First-principles data

HISS gives an O vacancy with added H near the SiO2/Si(001) interface (d_int = 5.3 Å (in a-SiO2, from interface #1)) (remark: one site in one model; not checked against measurements) an E_bind of H (isolated-atom reference, positive = stable against loss of the atom), same charge +1 with and without the atom of 5.20 eV, an E_bind of H (isolated-atom reference, positive = stable against loss of the atom), same charge 0 with and without the atom of 0.89 eV, a hydrogen binding energy referenced to the free atom for a Fermi level at the silicon valence band edge (positive when bound) of 2.05 eV, a binding energy Eb with respect to a free H atom (EF at Si mid-gap, Eb > 0 if bound) of 1.35 eV and a H detachment energy to a free atom (electron chemical potential at the Si conduction band bottom, positive if bound) of 0.89 eV.
DFT-r2SCAN gives defect complex of N_O and H near the interface of amorphous Al2O3 on amorphous InGaZnO4 (d_int = 2.7 Å (in a-Al2O3, from interface #1)) (remark: one site in one model; includes a wider rearrangement of the stack; an unsure charge correction; the passivant doesn't stay bonded at the defect; its depth differs with its charge; not checked against measurements) an E_bind of H (isolated-atom reference, positive = stable against loss of the atom), same charge +5 with and without the atom of 3.93 eV and an energy released on binding a free H atom, with the Fermi level at the valence-band maximum of amorphous InGaZnO4 of 4.22 eV.
DFT-HSE06 predicts that H at an O vacancy near the interface of amorphous Al2O3 with ZnO(11-20) (z = 0.5 Å into ZnO, with z = 0 at interface 1) (remark: one site in one model; the passivant doesn't stay bonded at the defect; its depth differs with its charge; not checked against measurements) has a H BE w.r.t. isolated atom (Fermi level at ZnO VB maximum, positive = bound) of 5.15 eV and a binding energy with respect to free atomic hydrogen for a mid-gap Fermi level in ZnO (positive means favourable) of 3.89 eV.
DFT-r2SCAN predicts that a V_O–H pair near the amorphous SiO2/β-Ga2O3(-201) heterointerface (1.0 Å from interface 1 on the β-Ga2O3 side) (remark: one site in one model; not checked against measurements) has an E_bind of H (isolated-atom reference, positive = stable against loss of the atom), same charge +1 with and without the atom of 3.87 eV and a binding energy (positive if bound) relative to a free H atom (Fermi level at the CBM of β-Ga2O3) of 3.40 eV.